Formula & Space group & Theory & Bulk modulus K [GPa] & lab value \\
\hline
tetragonal Ca1 Li2 S4 Sn1 & I-42m & DFT (r2SCAN) & 36 & - \\
cubic K2 O3 Sn2 & I2_13 & r²SCAN+rVV10 & 30 & - \\
tetragonal Be1 Cr1 O4 & I-4 & DFT (r2SCAN) & 12 & - \\
NaTlO2 & R-3m & DFT (r2SCAN) & 89 & - \\
monoclinic La2 O7 Ti2 & P2_1 & DFT (r2SCAN) & 145 & - \\
monoclinic S5 Sc4 Tb1 & C2/m & DFT (r2SCAN) & 105 & - \\
tetragonal Be1 Co4 Ga1 Si2 & P4/mmm & DFT (r2SCAN) & 226 & - \\
trigonal As1 Ba2 Cl1 & P3m1 & r²SCAN+rVV10 & 29 & - \\
orthorhombic Ag1 Cs1 O1 & Cmcm & r²SCAN+rVV10 & 23 & - \\
perovskite TmRhO3 & - & DFT (r2SCAN) & 213 & - \\
monoclinic Ag1 Na3 O6 Sn2 & C2/m & DFT (r2SCAN) & 99 & - \\
tetragonal B2 Mg2 Rh5 Si1 & P4/mbm & DFT (r2SCAN) & 219 & - \\
IrCuSnSb & P3m1 & DFT (r2SCAN) & 114 & - \\
B2O3-I & - & DFT (r2SCAN) & 52 & B2O3 (amorphous): bulk modulus 12.1 GPa (293 K) \\
cubic Al1 Ge2 Nb12 Sb1 & Fm-3 & DFT (PBEsol) & 182 & - \\
RbHI2 & I4/mcm & r²SCAN+rVV10 & 12 & - \\